* Cu3AsCl3 [Pm, No. 6]: revTPSS calculated bandgap energy 0.00 eV
* InSbS3 [P3m1, No. 156], with the lattice vectors of InSbSe3: HSE06+D3(BJ) calculated bandgap energy 1.19 eV